{"compound": "SrCu2SiS3Se", "space_group": "P1", "method": "rev-vdW-DF2", "remark": "doubtful: it includes the strain energy of another functional's geometry", "formation energy [eV/atom]": -0.90}
{"compound": "Cu5Si", "space_group": "P-62m", "method": "SOGGA11", "formation energy [eV/atom]": 0.00}
{"compound": "VMnAl2", "space_group": "F-43m", "method": "optB86b-vdW", "formation energy [eV/atom]": -0.26}
{"compound": "CaAg2Ga3", "space_group": "P6/mmm", "method": "optB88-vdW", "remark": "doubtful: it includes the strain energy of another functional's geometry", "formation energy [eV/atom]": -0.23}
{"compound": "ZrV2S5Se", "space_group": "Cm", "method": "HSE06", "remark": "doubtful: it includes the strain energy of another functional's geometry", "formation energy [eV/atom]": -1.17}
{"compound": "ordered Cs0.5K0.5InO", "space_group": "Cm", "method": "SOGGA", "remark": "doubtful: it includes the strain energy of another functional's geometry", "formation energy [eV/atom]": -1.06}
{"compound": "V5Ir", "space_group": "Cmmm", "method": "vdW-DF2", "remark": "doubtful: it includes the strain energy of another functional's geometry", "formation energy [eV/atom]": -0.25}
{"compound": "Au2InSn", "space_group": "R3m", "method": "PET-OMAD-S (machine-learned potential)", "formation energy [eV/atom]": -0.09}